HSE06 hybrid DFT run on NaSrRu2O6 [Pmc2_1, orthorhombic] (remark: doubtful) finished: spin polarization near the Fermi level = -99.99 %
r2SCAN meta-GGA run on EuCdSn [P6_3mc, hexagonal], tin-site gallium, 1 in 12 finished: spin polarization near the Fermi level = 95.73 %, total spin moment m_s of the cell = 83.66 Bohr magnetons, maximum site-projected spin moment = 6.929 Bohr magnetons
DFT (PBEsol) run on Ni3PtPd3Al [C2/c, monoclinic] finished: spin polarization near the Fermi level = -33.48 %, maximum site-projected spin moment = 0.537 Bohr magnetons, mixing energy relative to Pt4Pd3Al and Ni4Pd3Al in the I4/mmm structure = -3.963 meV atom⁻¹
SOGGA run on Fe3Ge [Pm-3m] (remark: doubtful) finished: spin polarization near the Fermi level = -47.58 %